| Formula | Symmetry | Theory | Formation energy from the elements [eV atom⁻¹] |
|---|---|---|---|
| ThSe2 | P4/nmm | PET-OMat-S (machine-learned potential) | -1.63 |
| MgAu2SiSe4 | I-42m, no. 121 | LDA | -0.28 |
| cesium tin antimonide CsSnSb | P63mc, no. 186 | PBEsol+D3(BJ) | -0.37 |
| ScPt2Ga7 | I4/mmm | SevenNet-0 (machine-learned potential) | -0.56 |
| VCu3 | Fm-3m | HSE | 0.27 |
| vanadium aluminum nitride V2AlN | P63/mmc, no. 194 | HSE | -0.86 |
| Mn3Ni | Pm-3n | GGA-PBEsol | 0.01 |
| LaLuO3 | R-3c | GGA-PBEsol | -3.53 |
| intermetallic Au8Zn2Mg | C2/m, no. 12 | PET-MAD-S 1.6 (machine-learned potential) | -0.24 |
| cesium rubidium lithium arsenide CsRbLi4As2 | Pmm2, no. 25 | SG4 | -0.53 |
| intermetallic MgNi2Al | P4/mmm, no. 123 | SCAN | -0.51 |
| intermetallic BaAu2AlSn | P4/nmm, no. 129 | PET-MAD-S 1.6 (machine-learned potential) | -0.67 |